formula, space group, case, theory, remark, result
amorphous Ga-Zn oxide (Ga:Zn = 1:2), -, "Zn atom (bonded to 4 O at 1.90 to 2.00 Å), defect-free, quenched sample 3", r2SCAN, such values missed their lab check; a learned potential made the glass, C_Q (e²qQ/h) of ⁶⁷Zn 18.5 MHz; quadrupolar asymmetry parameter ηQ 0.69
amorphous In-Ga-Zn-O (In:Ga:Zn = 3:2:1), -, "O atom (bonded to 2 In and 2 Zn; 3.81 Å from the defect) at an O vacancy holding one H (charge +1; as H on metal; the missing O was bonded to 2 In, 1 Ga and 1 Zn; nearest metals In at 2.0 Å, In at 2.1 Å, Ga at 2.7 Å, Zn at 2.9 Å and Zn at 3.0 Å)", LAK on r2SCAN geometries, such values missed their lab check; a learned potential made the glass, C_Q (e²qQ/h) of ¹⁷O 2.15 MHz
zinc-blende GaP, F-43m, "vacancy–Mg defect pair (V_P–Mg_Ga), charge -1, spin 1/2, about Cs symmetry, nucleus: P with 4 Ga at 2.36 to 2.41 Å, 2.41 Å from the atom with the most spin", DD-PBE0 on HSE06 geometries, the isotropic part lacks core polarization, ³¹P Fermi contact hyperfine constant 60.9 MHz; axial hyperfine parameter b of phosphorus-31 (with A∥ = a + 2b) 7.65 MHz
Si-terminated IrSi(011) slab with one Rh atom substituted for Si in its uppermost atomic plane, -, cell edges b₀ < a₀ < c₀, rev-vdW-DF2, this method missed its lab check on pure metals, "ΔE_sub (Rh from Rh(s), Si to Si(s)) 2.26 eV"
the reaction SiBrI3* → SiI3* + Br* on Si-terminated ZrSi2(021) (axes c < a < b), -, -, RPBE//rev-vdW-DF2, "not checked against measurements; an adsorbed state has a lower form, perhaps behind a barrier", reaction energy for separately adsorbed reactants and products -1.57 eV
Si(001)/Si2N2O interface, -, "Si dangling bond (backed by three Si, a centre of the Pb family) with N in place of the Si near the interface, z = 0.9 Å into Si, with z = 0 at interface 1", TASK, one site in one model; one charge is only metastable; a nearby site is lower; a lower state of another sort isn't counted; the same calculation in HSE06 missed its lab check, "E(+1/0) − EV, with EV of Si -0.52 eV"
ligand redistribution Ta(CH3O)2(CH3)3(g) + Al(CH3)3(g) → Ta(CH3O)(CH3)4(g) + Al(CH3O)(CH3)2(g), -, -, CCSD(T)//ωB97X-D3(BJ), not checked against measurements, enthalpy change of the reaction at 298 K 59.6 kJ mol⁻¹
gaseous SiOCl, -, name: chlorooxosilicon, binary-encounter-Bethe (BEB) theory on G0W0 levels//ωB97X-D3(BJ), not checked against measurements, Maxwellian-averaged ionization rate coefficient at an electron temperature of 2 eV 1.3e-16 m³/s; Maxwellian-averaged ionization rate coefficient at an electron temperature of 3 eV 1.3e-15 m³/s; Maxwellian-averaged ionization rate coefficient at an electron temperature of 5 eV 9.4e-15 m³/s; Maxwellian-averaged ionization rate coefficient at an electron temperature of 10 eV 5.2e-14 m³/s
(101)-oriented alpha-cristobalite SiO2 with 4.9 Q3 Si-OH surface sites per nm², -, "band of the O-H stretch of OH bonded to Hf (the higher in wavenumber of 2 such; one mode per cell) at the reacting site after the step Hf-O-H* + Ti(OMe)4 → Hf-O-Ti(OMe)3* + MeOH (earlier: HfCl4 binds at O-H and loses Cl as HCl, then H2O replaces the grafted group's Cl with OH, releasing HCl (three times)), 1.6 nm² surface cell", PBEsol, not checked against measurements; the product may have lower forms, IR intensity per cell with the field normal to the surface 4.9 km/mol
amorphous In-Zn-O with In:Zn = 1:2, -, "Zn atom (with a share of the trapped electrons; neighbours O at 2.03, 2.09 and 2.11 Å; nearest metal Zn at 2.42 Å; 4.84 Å from the defect) at an O vacancy holding one H (charge -1; as H on metal; the missing O was bonded to 3 In and 2 Zn; nearest metals In at 1.8 Å, Zn at 2.1 Å, In at 2.3 Å, In at 2.8 Å and Zn at 2.9 Å)", r2SCAN ΔSCF, "not checked against measurements; a learned potential made the glass; it may ionize in a larger cell; metals trap two of the electrons, and in HSE06 such forms are almost never as stable as charge +1; without the cell's charged background, about 0.2 eV higher per unit of positive charge", "EB(Zn 2p) − ⟨EB(Zn 2p, defect-free film)⟩ 0.08 eV"
Si dangling bond with three Si back-bonds in the near-interface region of Si(001) covered by HfSiO4, -, "0.6 Å into the Si from interface 1, the upper (001) face of Si against HfSiO4, total charge 0, reaction: Si-H + HCl → Si-Cl + H2", HSE06 + transition-state theory with a kT/h prefactor, one path at one site in one model; not checked against measurements, log10 of the ZPE-corrected forward rate constant in s⁻¹ at 125 °C 7.9; log10 of the ZPE-corrected forward rate constant in s⁻¹ at 400 °C 10.2; zero-point-corrected log10 of the reverse reaction rate in s⁻¹ at 125 °C -2.4; zero-point-corrected log10 of the reverse reaction rate in s⁻¹ at 400 °C 4.1
"(111) surface of aluminum, initially bare, with 21.8 oxygen atoms added per square nanometer", -, "recoil ejection of AlO from the surface, AlO with its shared ligands kicked outward normal to the surface, its Al bonded to 4 surface Al and 3 surface O atoms, its O atoms making 2 bonds to surface Al, Al 0.66 Å under the uppermost atom, 0.83 nm², 0 K", r2SCAN molecular dynamics, this method missed its lab check on differences between elements' cohesive energies; the threshold for a recoil of one of its atoms alone could be quite different, recoil energy threshold 14.6 eV; ratio of threshold recoil energy to frozen-atom removal energy 1.08
m-HfO2, -, "Sn–La defect pair (Sn_Hf–La_Hf), charge 0, spin 1/2, about C1 symmetry, nucleus: La with 7 O at 2.23 to 2.48 Å, part of the defect, 4.45 Å from the atom with the most spin", r2SCAN on HSE06 geometries, the isotropic part lacks core polarization, isotropic HFCC for lanthanum-139 102 MHz; axial component T of the ¹³⁹La A-tensor (A∥ = a_iso + 2T) 27.2 MHz
SiH3SiH2SiH2 adsorbed on Co/Si-terminated CoSi(100) precovered with 3.4 CO per nm², -, 1.17 nm² cell, optB88-vdW//rev-vdW-DF2, the same calculation in rev-vdW-DF2 missed its lab check on clean surfaces; an adsorbate has partly split, ΔEf [SiH4(g)/H2(g) reference] -2.42 eV
amorphous In-Zn-O with In:Zn = 2:1, -, "O atom (bonded to 3 In; to 4 In without the defect; 2.61 Å from the defect) at an O vacancy (charge +2; the missing O was bonded to 4 In; nearest metals In at 2.3 Å, In at 2.4 Å, In at 2.5 Å, In at 2.8 Å and Zn at 3.4 Å)", LAK on r2SCAN geometries, such values missed their lab check; a learned potential made the glass, C_Q (e²qQ/h) of ¹⁷O 3.79 MHz
"aqueous conversion of [TiO(C3H3O4)(H2O)3]⁺ (distorted octahedral, singlet, ligand bound by 2 carboxyl O, protonated at carboxyl O) to [Ti(C3H3O4)(OH)2(H2O)3]⁺ (octahedral, singlet, ligand bound by 1 carboxyl O, protonated at carboxyl O)", -, "balanced by liquid water; ligand, in any protonation state: malonate", LC-ωPBE-D3(BJ)/SMD//B3LYP-D4 with no outer waters, not checked against measurements, ΔG⦵ at 25 °C 14.1 kJ mol⁻¹